First-principles data

With rev-vdW-DF2, we obtain for AsSb₅ (space group #8) ((001) biaxial strain, ε = -1.6%) a volume of 30.5 Å³/atom.